First-principles data

baddeleyite (ZrO2), hydrogen interstitial defect adjacent to oxygen-site chlorine, charge +1, spin 1/2, on the O site with 3 Zr at a mean 2.09 Å, about C1 symmetry, nucleus: O with 1 H at 0.97 Å and 3 Zr at 2.21 to 2.27 Å, 2.27 Å from the atom with the most spin
functional: DFT-HSE06
remark: this charge is never the stable one
¹⁷O isotropic hyperfine coupling constant: 2.09 MHz
¹⁷O anisotropic HFCC A_aniso (A∥ = A_iso + 2A_aniso): -2.05 MHz
nuclear quadrupole coupling constant of ¹⁷O: -5.61 MHz
asymmetry parameter η: 0.34
spin density integrated over the atom's Voronoi cell: 0.023 electrons
p-orbital spin population in the atom's PAW sphere: 0.002 electrons

sapphire (Al2O3), interstitial oxygen adjacent to aluminum-site gallium, charge -1, spin 1/2, about C1 symmetry, nucleus: O with 3 Al at 1.81 to 1.96 Å and 1 Ga at 1.91 Å, 3.86 Å from the atom with the most spin
functional: DFT-HSE06
remark: this charge is never the stable one
¹⁷O isotropic hyperfine coupling constant: -28.2 MHz
¹⁷O anisotropic HFCC A_aniso (A∥ = A_iso + 2A_aniso): -8.03 MHz
nuclear quadrupole coupling constant of ¹⁷O: -2.53 MHz
asymmetry parameter η: 0.86
spin density integrated over the atom's Voronoi cell: 0.043 electrons
s-projected spin magnetization within the atom's PAW sphere: 0.003 electrons

monoclinic HfO2 [No. 14], hafnium-site silicon adjacent to hafnium-site niobium, charge -2, spin 1/2, about C1 symmetry, nucleus: O with 3 Hf at 2.07 to 2.13 Å, 3.94 Å from the atom with the most spin
functional: PBEsol on HSE06 geometries
remark: may be spin-contaminated
¹⁷O isotropic hyperfine coupling constant: 36.6 MHz
¹⁷O anisotropic HFCC A_aniso (A∥ = A_iso + 2A_aniso): 4.00 MHz
nuclear quadrupole coupling constant of ¹⁷O: 0.77 MHz
spin density integrated over the atom's Voronoi cell: -0.045 electrons

Si2N2O [Cmc21], Sc on Si's site, charge 0, spin 1/2, about C1 symmetry, nucleus: O with 2 Si at 1.62 to 1.64 Å, 2.7 Å from the atom with the most spin
functional: r2SCAN on HSE06 geometries
remark: in a test radical the isotropic part was over 25% off the all-electron value
¹⁷O isotropic hyperfine coupling constant: -5.73 MHz
¹⁷O anisotropic HFCC A_aniso (A∥ = A_iso + 2A_aniso): -5.90 MHz

zircon (ZrSiO4), hydrogen interstitial defect adjacent to oxygen-site fluorine, charge -1, spin 1/2, about C1 symmetry, nucleus: O with 1 Si at 1.61 Å and 2 Zr at 2.19 Å, 2.19 Å from the atom with the most spin, the lower in isotropic coupling's size of 2 such
functional: DD-PBE0 on HSE06 geometries
¹⁷O isotropic hyperfine coupling constant: 1.66 MHz
¹⁷O anisotropic HFCC A_aniso (A∥ = A_iso + 2A_aniso): -1.93 MHz
spin density integrated over the atom's Voronoi cell: 0.038 electrons

bixbyite Y2O3, yttrium-site bismuth, charge -3, spin 1/2, on the Y site with 6 O at a mean 2.28 Å, about C1 symmetry, nucleus: O with 3 Y at 2.10 to 2.27 Å, 3.2 Å from the atom with the most spin
functional: DFT-HSE06
remark: this charge is never the stable one
¹⁷O isotropic hyperfine coupling constant: -10.2 MHz
¹⁷O anisotropic HFCC A_aniso (A∥ = A_iso + 2A_aniso): -4.13 MHz
nuclear quadrupole coupling constant of ¹⁷O: -1.27 MHz
asymmetry parameter η: 0.67
spin density integrated over the atom's Voronoi cell: 0.039 electrons
s-projected spin magnetization within the atom's PAW sphere: 0.001 electrons

hexagonal La2O3 [No. 164], interstitial oxygen adjacent to lanthanum-site zirconium, charge +2, spin 1/2, about C1 symmetry, nucleus: O with 1 Zr at 2.10 Å, 1 O at 2.41 Å and 3 La at 2.52 to 2.57 Å, 2.41 Å from the atom with the most spin
functional: DFT-HSE06
¹⁷O isotropic hyperfine coupling constant: -21.3 MHz
¹⁷O anisotropic HFCC A_aniso (A∥ = A_iso + 2A_aniso): -20.2 MHz
nuclear quadrupole coupling constant of ¹⁷O: -1.28 MHz
asymmetry parameter η: 0.78
spin density integrated over the atom's Voronoi cell: 0.121 electrons
s-projected spin magnetization within the atom's PAW sphere: 0.004 electrons

alpha-quartz SiO2 [No. 154], potassium interstitial defect, charge 0, spin 1/2, about C1 symmetry, nucleus: O with 2 Si at 1.61 to 1.74 Å and 1 K at 2.40 Å, 1.74 Å from the atom with the most spin
functional: DD-PBE0 on HSE06 geometries
remark: this charge is never the stable one
¹⁷O isotropic hyperfine coupling constant: -31.5 MHz
¹⁷O anisotropic HFCC A_aniso (A∥ = A_iso + 2A_aniso): -2.62 MHz
nuclear quadrupole coupling constant of ¹⁷O: -6.36 MHz
spin density integrated over the atom's Voronoi cell: 0.023 electrons

ordered Hf0.5Zr0.5O2 [No. 7], hafnium-site tungsten adjacent to hafnium-site aluminum, polar orthorhombic phase, Hf and Zr in alternate (001) planes, charge -2, spin 3/2, about C1 symmetry, nucleus: O with 1 Al at 1.87 Å and 2 Zr at 2.01 to 2.15 Å, 3.06 Å from the atom with the most spin
functional: DFT-HSE06
¹⁷O isotropic hyperfine coupling constant: -4.88 MHz
¹⁷O anisotropic HFCC A_aniso (A∥ = A_iso + 2A_aniso): -1.31 MHz
nuclear quadrupole coupling constant of ¹⁷O: -1.25 MHz
asymmetry parameter η: 0.72
spin density integrated over the atom's Voronoi cell: 0.036 electrons
s-projected spin magnetization within the atom's PAW sphere: 0.002 electrons

rutile SnO2 [P42/mnm], Cu on Sn's site, charge 0, spin 3/2, about C2v symmetry, nucleus: O with 1 Cu at 1.92 Å and 2 Sn at 2.05 Å, 1.92 Å from the atom with the most spin
functional: r2SCAN on HSE06 geometries
remark: the ground state is unsure; in a test radical the isotropic part was over 25% off the all-electron value
¹⁷O isotropic hyperfine coupling constant: -27.4 MHz
¹⁷O anisotropic HFCC A_aniso (A∥ = A_iso + 2A_aniso): -8.22 MHz

rock salt MgO, magnesium-site rhodium, charge 0, spin 1/2, about D4h symmetry, nucleus: O with 5 Mg at 1.98 to 2.09 Å and 1 Rh at 2.28 Å, 2.28 Å from the atom with the most spin, mean of 2 alike
functional: DD-PBE0 on HSE06 geometries
¹⁷O isotropic hyperfine coupling constant: -78.3 MHz
¹⁷O anisotropic HFCC A_aniso (A∥ = A_iso + 2A_aniso): -14.8 MHz
nuclear quadrupole coupling constant of ¹⁷O: -1.00 MHz
spin density integrated over the atom's Voronoi cell: 0.088 electrons

rutile GeO2 [No. 136], germanium-site gold, charge 0, spin 1/2, about C2h symmetry, nucleus: O with 3 Ge at 1.88 to 1.90 Å, 4.34 Å from the atom with the most spin, mean of 2 alike
functional: DFT-HSE06
¹⁷O isotropic hyperfine coupling constant: -5.49 MHz
¹⁷O anisotropic HFCC A_aniso (A∥ = A_iso + 2A_aniso): -0.91 MHz
nuclear quadrupole coupling constant of ¹⁷O: 8.09 MHz
asymmetry parameter η: 0.08
spin density integrated over the atom's Voronoi cell: 0.005 electrons
s-projected spin magnetization within the atom's PAW sphere: 0.001 electrons